Calculated properties

| formula | system | theory | remark | saddle-point energy with respect to the gaseous reactant [eV] |
|---|---|---|---|---|
| the reaction CH3OH* → CH3* + OH* on Mo(321) precovered with 1.8 acac per nm² | 1.67 nm² cell, acac: acetylacetonate | r²SCAN+rVV10//rev-vdW-DF2 | the same calculation in rev-vdW-DF2 missed its lab check on clean surfaces' barriers; the layer has a lower arrangement that the search missed; the program warned about an electronic state; any barrier to entering the layer is left out | -0.42 |
| decomposition of CH3OH* to CH2OH* + H* over Ru(0001) in the presence of coadsorbed cyclopentadienyl (Cp) at 1.9 nm⁻² | surface cell area 1.59 nm² | RPBE//rev-vdW-DF2 | any barrier to entering the layer is left out | 1.09 |